ωB97X-D3(BJ) predicts that gaseous NHBr2⁻ (doublet, in loosely held pieces, anion of: dibromoamine) has a zero-point energy of 0.358 eV.
PBE0-D3(BJ)/SMD//B3LYP-D4 gives the aqueous cleavage of the Ga-P bond of Ga(OH)2(H2O)-PH2 (a cluster model of GaP) by water (2 further explicit waters, in pure water, hydrolysis) (remark: this method missed its lab check; in ωB97M-V/SMD it lies below a neighboring minimum, so is no barrier from that side; includes the metal's uptake of water; the metal may hold too few waters) a free energy of the second transition state (Ga–P bond breaking) relative to the isolated reactants at 25 °C of 14.6 kJ mol⁻¹.
r2SCAN+rVV10 gives the ligand transfer F* + AlCl(CH3)2 → Cl* + AlF(CH3)2, which hands Cl to a top Si atom (originally bonded to 3 O and 1 F) on α-cristobalite SiO2(101) at a surface fluorine density of 4.9 nm⁻² (1.63 nm² surface cell) (remark: the saddle covers only part of the step) a r(Cl-Si) at the TS, bond formed of 2.44 Å, a r(Al-F) at the TS, bond formed of 1.88 Å, a r(Al-Cl) at the TS, bond broken of 2.28 Å, a r(F-Si) at the TS, bond broken of 1.76 Å and an ω_imag at the TS, lower bound on its absolute value of 44 cm-1.
ωB97M-V//ωB97X-D3(BJ) gives the gas-phase dissociation HiPr-fmd⁺ → (CH3)2CHNHCHNC(CH3)2⁺ + H (parent molecule: N,N'-diisopropylformamidine) (remark: not checked against measurements) a reaction energy for dissociation at 0 K of 0.93 eV.
transition-state theory on ωB97M-V gives the gas-phase reaction Se(vinyl)2 → SeH(vinyl) + C2H2 (remark: not checked against measurements) a log10 of the high-pressure-limit unimolecular rate constant k∞ in s⁻¹ at 200 °C of -23.1, a log10 of the high-pressure-limit unimolecular rate constant k∞ in s⁻¹ at 300 °C of -16.6 and a log10 of the high-pressure-limit unimolecular rate constant k∞ in s⁻¹ at 400 °C of -12.0.
r2SCAN ΔSCF gives an In atom (neighbours O at 2.04, 2.08, 2.09, 2.31, 2.41 and 2.44 Å; nearest metal Zn at 2.83 Å) in low-density a-InGaZnO4 model with ρ = 5.24 g·cm⁻³ (undefected host, quenched structure no. 4) (remark: not checked against measurements; a learned potential made the glass) an In 3d core-level shift (CLS) from the mean In binding energy in the pristine film of -0.26 eV.
RPBE-D3//r2SCAN+rVV10 gives Pt(MeCp)Me3 adsorbed on fluorinated wurtzite ZnO(10-10), with 11.9 F per nm² (coverage 0.75 per nm², intact) (remark: not checked against measurements; the surface is metastable, as it has a lower form; a bond of the surface opens) a ΔE_ads (negative means binding) of -0.97 eV.
r2SCAN+rVV10 gives the etch step (*Si)2SiF2 + H2O(g) → (*Si)SiF2(OH) + *SiH (H2O breaking the Si-Si back bond; once the site has reacted with 1 F2) on (2×1)-reconstructed Si(100) surface with each dimer atom capped by a single F (1.18 nm² surface cell) a difference in outward supercell dipole between the transition state and the starting surface (TS minus surface) of 0.34 e Å, a q_Hirshfeld(reacting O, TS) of -0.12 e, a q_Hirshfeld(reacting H, TS) of 0.15 e and an out-of-plane dipole change per cell with the reaction products still adsorbed (relative to the surface before reaction, positive outwards) of 0.11 e Å.
PBE0-D3(BJ)//ωB97X-D3(BJ) predicts that the Cl-loss channel forming CH3⁻ in DEA to gaseous CH3Cl (remark: not checked against measurements) has a thermodynamic threshold (T = 0 K) of 3.61 eV.
rev-vdW-DF2 predicts that solid Ga(C6H15N)Br3 (SMILES of C6H15N: CCN(CC)CC) (molecular crystal, space group Pna21, 4 formula units per primitive cell, hypothetical packing copied from the Al analogue, an ordered model of a disordered crystal) has an average length of the Ga–Br bonds of 2.347 Å, an average length of the Ga–N bonds of 2.070 Å, a shortest Br···H contact between neighbouring molecules of 2.84 Å, a shortest C···H contact between neighbouring molecules of 2.88 Å, a shortest C···C contact between neighboring molecules of 3.57 Å and a shortest Ga···C contact between neighbouring molecules of 4.36 Å.
HSE06 on r2SCAN geometries gives an In atom (bonded to 5 O at 2.04 to 2.41 Å) in In-Ga-Zn oxide (amorphous, 5:1:6 metal atomic ratio) (undefected host, quenched structure no. 3) (remark: such values missed their lab check, which had only other elements; a learned potential made the glass) a ¹¹⁵In quadrupolar coupling constant C_Q of -367 MHz.
CCSD(T)//ωB97X-D3(BJ) gives the gas-phase dissociative ionization e⁻ + Ni(NMe2) → Ni⁺ + NMe2 + 2 e⁻ (remark: not checked against measurements; spin-contaminated) a thermodynamic threshold (T = 0 K) of 10.03 eV.
RPBE//rev-vdW-DF2 gives the surface reaction SiHCl* → SiH* + Cl* on the Si-terminated MnP-type RhSi(011) surface (axes b < a < c) (remark: not checked against measurements) a ΔE_rxn (species adsorbed separately) of -0.20 eV.
transition-state theory on r2SCAN+rVV10 predicts that the reaction Ru(EtCp)2 → C14H17Ru* + H* (by C-H scission; Ru(EtCp)2 = bis(ethylcyclopentadienyl)ruthenium) at a full inhibitor layer of ethanol (bound by EtOH → C2H5O* + ½ H2; 4.7 per nm²), less one molecule per cell, on clean Cu(111) (lateral cell area 1.48 nm², under 10 Pa of gas) (remark: not checked against measurements; an unconfirmed saddle; assumes that the H is carried off; the inhibitors move aside, over an unknown barrier; with estimated vibrations) has a log10 of the site-normalized net reaction rate in s⁻¹ at 150 °C, with competing channels neglected of -6.2, a log10 of the site-normalized net reaction rate in s⁻¹ at 250 °C, with competing channels neglected of -5.2 and a log10 of the site-normalized net reaction rate in s⁻¹ at 350 °C, with competing channels neglected of -4.4.
harmonic transition-state theory on optB88-vdW//rev-vdW-DF2 gives Al(CH3)2Cl2_ads → Al(CH3)2Cl_ads + Cl_ads on aluminum-terminated Al3Ti(110) (remark: the same calculation in rev-vdW-DF2 missed its lab check on barriers; an adsorbate has partly split; the saddle is mainly another motion than the bond's breaking) a log₁₀(k_−1/s⁻¹), reverse step, per site with θ = 1 for each reacting adsorbate, T = 300 °C of 10.3.
r2SCAN+rVV10 predicts that one Xe atom in p-OSG (SiCOH) with 2 CH3 per 3 Si (cell composition Si27C18O45H54) (remark: not checked against measurements; the glass is a bond-switching model; in some cells the gas only turns or shifts at the saddle, or one of the path's saddles is unconfirmed, so the barrier may be too low, or the top is approximate, as no saddle converged) has a 5-cell median of the bottleneck energy on the easiest permeation path through the glass, relative to the permeant in vacuum of -0.07 eV, a permeation barrier height ΔE‡ + ΔZPE (highest point of the easiest path through the glass minus the free gas, median of 5 cells) of -0.07 eV, a median Ea for diffusion (highest transition state on the easiest route through the glass vs. the most stable site, n = 5 cells) of 0.22 eV and a diffusion barrier height ΔE‡ + ΔZPE (highest point of the easiest path through the glass minus the lowest site, median of 5 cells) of 0.22 eV.
detailed balance with unit sticking on RPBE//rev-vdW-DF2 gives AlH3 adsorbed on an aluminum-terminated γ-TiAl(110) slab (remark: the same calculation in rev-vdW-DF2 missed its lab check on binding energies) a log10 k_des(200 °C) in s⁻¹ of 0.1, a log10 k_des(300 °C) in s⁻¹ of 2.9 and a log10 k_des(400 °C) in s⁻¹ of 4.9.
ωB97X-D3(BJ) predicts that gaseous InMe(NHtBu) (name: (tert-butylamido)(methyl)indium) has a Hirshfeld partial charge on indium of 0.37 e, a methyl ligand Hirshfeld charge q(Me) of -0.16 e, a Hirshfeld charge on the tert-butylamido ligand of -0.21 e, a spin population (Hirshfeld) of the indium atom of 0.72, a CH3 spin population (Hirshfeld) of 0.19 and a Hirshfeld spin population on the tert-butylamido ligand of 0.08.
scalar-relativistic LDA predicts that an isolated neutral Pd–La atom pair (most stable electronic state found, E = 0 for the dissociated atoms) (remark: not checked against measurements) has an interatomic potential energy U(r) at r = 0.35 Å of 9380.6 eV, an interatomic potential energy U(r) at r = 0.4 Å of 6518.5 eV, an interatomic potential energy U(r) at r = 0.45 Å of 4692.2 eV, an interatomic potential energy U(r) at r = 0.5 Å of 3450.8 eV, an interatomic potential energy U(r) at r = 0.6 Å of 1916.7 eV and an interatomic potential energy U(r) at r = 0.7 Å of 1105.8 eV.
r2SCAN on HSE06 geometries predicts that a H_i-H_i pair in β-Si3N4 (charge -1, spin 1/2, about Cs symmetry, nucleus: N with 3 Si at 1.71 to 1.75 Å, 1.75 Å from the atom with the most spin, mean of 2 alike, the higher in isotropic coupling's size of 2 such) (remark: this charge is never the stable one; in a test radical the isotropic part was over 25% off the all-electron value) has an isotropic part of the nitrogen-14 hyperfine tensor of 42.0 MHz and an axial part b of the ¹⁴N hyperfine interaction (A∥ = a_iso + 2b) of 1.39 MHz.
a mean-field microkinetic model on optB88-vdW//rev-vdW-DF2 (worse than guessing on published processes) predicts that the thermal ALD cycle Co(CO)3(NO) → purge → Al(CH3)3 → purge for CoAl on the Al/Co-terminated (110) surface of CoAl (doses: 10 Pa for 2 s then 100 Pa for 10 s, with 5 s purges) (remark: this model missed its lab check; growth from the precursor alone may be false; the model has no sink for the precursor's carbon, so any that stays limits growth; saturation is unsure, as dense layers rebuild the surface; self-limited growth, off the film's composition, with solid C favoured) has a net areal density of Al atoms added per cycle at 300 °C of 6.8 atoms/nm² and a net areal density of Co atoms added per cycle at 300 °C of 10 atoms/nm².
r2SCAN-D4/SMD//B3LYP-D4 with no outer waters and a literature proton hydration energy predicts that the aqueous half-reaction [RuF2(OH)3(H2O)]⁻ + e⁻ ⇌ [RuF2(OH)3(H2O)]²⁻ (remark: the same calculation in ωB97M-V/SMD missed its lab check; the method's mean absolute error on like measurements is 0.26 V) has a standard electrode potential vs SHE of -0.97 V.
B2GP-PLYP-D3(BJ)//ωB97X-D3(BJ) gives In(O2CH) → In + O2CH (gas phase) (remark: not checked against measurements) a bond dissociation energy D_0 of 4.66 eV.
PW6B95-D3(BJ)//ωB97X-D3(BJ) gives the product complex of the gas-phase silylation Ir(C2H4)2Cp + SiH4 → Ir(C2H4)2(SiH3) + CpH (singlet) (remark: not checked against measurements) a relative enthalpy at 298 K (vs. separated reactants) of -15.9 kJ mol⁻¹.